Calculated properties

Compound; Space group; Case; Method; Remark; Result
α-Cu3V2O8; -; boron-for-copper substitution (5-fold site), 1-in-6 replacement; EV93; doubtful: the moment doesn't fit the electron count, so bands are partly filled on this k-mesh; "net spin moment of the cell 3.384 μB; largest spin moment on one atom 0.594 μB"
Fr4AuBr3; Cmmm; neutral Br vacancy (site 2 of 2), 32-atom cell; r²SCAN; -; "calculated widest gap near the Fermi level 2.890 eV; calculated gap between filled and empty levels 0.340 eV"